{"formula": "Ta2Al4C5", "sg": "R-3m, rhombohedral", "xc": "DFT (r2SCAN)", "atomic volume [Å3/atom]": 11}
{"formula": "Tl2HgSiTe4", "sg": "I-42m", "xc": "r2SCAN+rVV10", "atomic volume [Å3/atom]": 31}
{"formula": "YbPuRu2", "sg": "R-3m, rhombohedral", "xc": "DFT (r2SCAN)", "atomic volume [Å3/atom]": 19}
{"formula": "Sn3Te4", "sg": "C2/m, monoclinic", "xc": "r2SCAN+rVV10", "atomic volume [Å3/atom]": 32}
{"formula": "Zr5Sn3N", "sg": "P63/mcm", "xc": "DFT (r2SCAN)", "atomic volume [Å3/atom]": 20}
{"formula": "La8Ru2Zn", "sg": "C2/m, monoclinic", "xc": "DFT (r2SCAN)", "atomic volume [Å3/atom]": 34}
{"formula": "Sr2CoC4", "sg": "P-1", "xc": "DFT (r2SCAN)", "atomic volume [Å3/atom]": 16}
{"formula": "Ba2Sc2O5", "sg": "C2/c, monoclinic", "xc": "DFT (r2SCAN)", "atomic volume [Å3/atom]": 18}
{"formula": "ScMgZrIr", "sg": "F-43m, cubic", "xc": "DFT (r2SCAN)", "atomic volume [Å3/atom]": 19}
{"formula": "LaMgON", "sg": "Pmc21, orthorhombic", "xc": "DFT (r2SCAN)", "atomic volume [Å3/atom]": 16}
{"formula": "SrZnGe", "sg": "P63/mmc, hexagonal", "xc": "DFT (r2SCAN)", "atomic volume [Å3/atom]": 24}
{"formula": "LaHfRh2", "sg": "Cmcm, orthorhombic", "xc": "DFT (r2SCAN)", "atomic volume [Å3/atom]": 21}
{"formula": "Sr2CuUO6", "sg": "C2/m, monoclinic", "xc": "DFT (r2SCAN)", "atomic volume [Å3/atom]": 14}
{"formula": "ordered Cu4Se0.5S2.5", "sg": "F-43m, cubic", "xc": "DFT (r2SCAN)", "atomic volume [Å3/atom]": 17}
{"formula": "K2Cu2OsO6", "sg": "R-3m", "xc": "r2SCAN+U", "atomic volume [Å3/atom]": 14}
{"formula": "MgNiRh2B", "sg": "P4/mmm, tetragonal", "xc": "DFT (r2SCAN)", "atomic volume [Å3/atom]": 13}
{"formula": "BaMn3As3", "sg": "P63/m, hexagonal", "xc": "DFT (r2SCAN)", "atomic volume [Å3/atom]": 22}
{"formula": "HfTi3Cu2", "sg": "P4mm", "xc": "DFT (r2SCAN)", "atomic volume [Å3/atom]": 16}
{"formula": "Y3GeO2", "sg": "Immm", "xc": "DFT (r2SCAN)", "atomic volume [Å3/atom]": 18}
{"formula": "Mg2HfIn", "sg": "P4/mmm, tetragonal", "xc": "DFT (r2SCAN)", "atomic volume [Å3/atom]": 21}
{"formula": "CoMnCr2Se6", "sg": "R3, rhombohedral", "xc": "DFT (r2SCAN)", "atomic volume [Å3/atom]": 19}
{"formula": "BaZnP2", "sg": "I4/mmm", "xc": "DFT (r2SCAN)", "atomic volume [Å3/atom]": 23}
{"formula": "Sr3Os2O9", "sg": "R-3m, rhombohedral", "xc": "DFT (r2SCAN)", "atomic volume [Å3/atom]": 13}
{"formula": "K2NiRhF6", "sg": "I4/mmm, tetragonal", "xc": "r2SCAN+U", "atomic volume [Å3/atom]": 14}